Calculated properties

According to r2SCAN+rVV10, a CdCl2 layer stacked antiparallel on GaSe and sliding from the AbbA BaC to the AbbA CbA configuration (stacking written from the bottom layer up, anion sites capitalized, lattice mismatch fully accommodated by strain) (remark: not checked against measurements) has a sliding barrier out of AbbA BaC stacking of 13.93 meV per unit cell, a sliding barrier per area (out of AbbA BaC stacking) of 1.132 meV/Å² and an energy barrier for interlayer sliding away from AbbA CbA stacking of 11.83 meV per unit cell.